Simulation summary

- In$_{4}$GaAl$_{2}$As$_{7}$ in Cm, monoclinic, neutral V$_\text{As}$ (site 1 of 7), 42-atom supercell, referenced to the pure elements: GGA-PBEsol (remark: doubtful) energy of formation 2.85 eV
- Pb$_{4}$SnSe$_{3}$Te$_{2}$ in I4mm, tetragonal: r2SCAN meta-GGA V/N 31.5 Å3/atom
- BeO$_{2}$ in Pa$\bar{3}$, cubic: MACE-MPA-0 (machine-learned potential) V/N 7.2 Å3/atom
- Cs$_{2}$SeTe$_{2}$ in Cmc2$_{1}$, orthorhombic: MACE-MPA-0 (machine-learned potential) (remark: doubtful: it relaxed to a cell whose proportions differ from the given one's by over 8%) V/N 47.7 Å3/atom